Computed values

Crystal & Space group & Case & experiment & Method & Remark & ΔHf [eV per atom] \\
\hline
Sn4FeMn & I422, no. 97 & - & - & SevenNet-0 (machine-learned potential) & - & -0.02 \\
Bi2Te3 & R-3m, no. 166 & - & formation enthalpy -77.4 kJ/mol, or -0.16 eV/atom (298 K) & DFT-r2SCAN & doubtful: it includes the strain energy of another functional's geometry & -0.25 \\
Ge6S3Se2Te & P2/m, no. 10 & - & - & PET-OMat-S (machine-learned potential) & - & -0.14 \\
Co4SmSb6 & I-42m, no. 121 & - & - & DFT-PBE & - & -0.16 \\
SbGa4As5 & Cm, no. 8 & - & - & MACE-MPA-0 (machine-learned potential) & - & -0.21 \\
Ru8HfSc3 & R3m, no. 160 & - & - & DFT (LDA) & - & -0.33 \\
MoVTiN3 & P3m1, no. 156 & - & - & DFT-PBEsol & - & -1.17 \\
Cs2MoCl3Br3 & R3m & - & - & AM05 & doubtful: it includes the strain energy of another functional's geometry & -1.50 \\
SnAsSe & - & 2D sheet & - & revPBE & doubtful: it includes the strain energy of another functional's geometry & -0.22 \\
SnPbTl2ICl5 & Pmmm, no. 47 & - & - & PET-MAD-S 1.6+D3(BJ) (machine-learned potential) & - & -1.11 \\
Ag3Pt & Pm-3m, no. 221 & - & - & DFT-PBEsol & doubtful: it includes the strain energy of another functional's geometry & 0.04 \\
Ga2InPAs2 & P3m1, no. 156 & - & - & DFT-PBE & - & -0.29 \\
Hf3ZrNb2N6 & P-3m1 & - & - & DFT-r2SCAN & - & -1.74 \\
WAs & I41md, no. 109 & - & - & SevenNet-0 (machine-learned potential) & - & 0.06 \\
GeBi2Se2Te2 & Imm2, no. 44 & - & - & PET-MAD-S 1.6 (machine-learned potential) & - & -0.17 \\
SnSi7C8 & Pm & - & - & TPSS & doubtful: it includes the strain energy of another functional's geometry & -0.17 \\